| Formula | Symmetry | Case | Functional | Ionization potential (IP) [eV] |
|---|---|---|---|---|
| Ca2MgPAs | Cmc21 | (010) surface, 7.9 Å film | r²SCAN | 3.41 |
| (100)-oriented LiMgBN2 surface | I-4m2 | 15.1 Å thin film | HSEsol | 5.57 |
| (110)-oriented Fr3IrF6 surface | Fm-3m | 10.2 Å thin film | GGA-PBEsol | 3.44 |
| (110)-oriented PdCrO4 surface | I41md | 4.5 Å thin film | MGGAC | 7.28 |